Calculated properties

| Compound | Space group | Case | Method | Remark | Result |
|---|---|---|---|---|---|
| orthorhombic VSnS3Se | Ima2, #46 | (001) plane strained biaxially by +1% | DFT-PBEsol | - | magnetization M 0.1 μB/atom |
| monoclinic MgZnSn2P4O16 | C2/m, #12 | - | SevenNet-0 (machine-learned potential) | - | mean atomic volume 12 A^3/atom |
| rhombohedral Cs3In3As2 | R-3m, #166 | same cell size and shape as Cs3In3P2 | DFT-r2SCAN | - | mean nearest-neighbour distance 3.202 Å; mean As-site bond distance (CN = 3) 2.937 Å |
| orthorhombic In3GaAl2As6 | C222, #21 | - | AM05 | - | hole effective mass (harmonic mean over directions) 0.092 m₀ |
| TiSi3O8 | P2/m | +0.5% biaxial strain in the (001) plane | rigid-ion Morse (force field) | - | mean atomic volume 9 A^3/atom |
| monoclinic Y6ScInN8 | P2/m, #10 | uniaxially strained by +1.6% along [100], zero transverse strain | DFT-PBEsol | - | CBM effective mass 0.21 m₀ |
| WMoS3Se | - | sheet, +1% uniaxial strain in its plane, at right angles to a shortest lattice vector | HISS | - | CBM effective mass 0.32 m₀ |
| monoclinic PtPd2Zn6 | C2/m, #12 | - | MACE-MPA-0 (machine-learned potential) | - | heat of formation -0.4 eV atom⁻¹ |
| tetragonal Ba2AgMg4Al3 | P-4m2, #115 | - | DFT-PBEsol | - | heat of formation -0.1 eV atom⁻¹ |
| trigonal NbSi7C8 | P3m1, #156 | - | DFT-PBEsol | - | heat of formation -0.2 eV atom⁻¹ |
| SbSe | Imm2 | -4.5% biaxial strain in the (010) plane, other dimensions held | HSE06+D3(BJ) | doubtful: the k-mesh, or the interpolation on it, may be too coarse | near-Fermi-level density of states (DOS, window half-width ≈ 0.2 eV) 0.047 states/eV per atom |
| PtAu4 | Immm | - | LDA (VWN) | - | near-Fermi-level density of states (DOS, window half-width ≈ 0.2 eV) 0.382 states/eV per atom |